hexagonal ruthenium metal in P6₃/mmc, bound vacancy–fluorine pair by r2SCAN+rVV10 on rescaled r2SCAN geometries (remark: not checked against measurements) -> base-10 logarithm of the number of vacancies per host atom needed to bind half of the fluorine atoms at 100 °C -60.4, base-10 logarithm of the number of vacancies per host atom needed to bind half of the fluorine atoms at 400 °C -33.9, base-10 logarithm of the number of vacancies per host atom needed to bind half of the fluorine atoms at 800 °C -21.6
orthorhombic dinickel silicide in Pnma, fluorine trapped by the nickel vacancy, the lowest of the inequivalent Ni sites by RPBE on rescaled r2SCAN geometries (remark: not checked against measurements) -> base-10 logarithm of the number of vacancies per host atom needed to bind half of the fluorine atoms at 100 °C -26.1, base-10 logarithm of the number of vacancies per host atom needed to bind half of the fluorine atoms at 400 °C -14.6, base-10 logarithm of the number of vacancies per host atom needed to bind half of the fluorine atoms at 800 °C -9.3